Simulation summary

DD-r2SCAN gives Ge on Ga's site next to interstitial H in wurtzite GaN (P63mc) (net spin 1 μB at charge +1 and 0 μB at charge 0, in a metastable form at charge 0) (remark: one charge is never the lowest (negative U); the pair isn't bound at some charges; such values missed their lab check) an emission width at 0 K (hole capture at charge 0) of 0.45 eV.
LC-ωPBE-D3(BJ)/SMD//B3LYP-D4 with no outer waters predicts that the aqueous conversion of [Zr(H2NSO3)(OH)3(H2O)3] (capped octahedral, singlet, ligand bound by 1 sulfuryl O) to [Zr(H2NSO3)(OH)3(H2O)2] (octahedral, singlet, ligand bound by 1 sulfuryl O) (balanced by liquid water; ligand, in any protonation state: sulfamate) (remark: not checked against measurements) has a standard Gibbs energy change at 25 °C of -21.9 kJ/mol.
rev-vdW-DF2 gives the reaction NH3* + Cl* → NH2* + HCl* on Al/Sc-terminated Al3Sc(111) (remark: this method missed its lab check) an activation barrier from the separately adsorbed reactants of 1.51 eV.
r2SCAN-D4//ωB97X-D3(BJ) gives the gas-phase ion-pair formation e⁻ + CF3CH=CHF → CF3⁻ + CHF=CH⁺ (rearranged) + e⁻ (parent molecule: (E)-1,3,3,3-tetrafluoropropene) (remark: not checked against measurements) a thermochemical threshold energy at 0 K of 11.65 eV.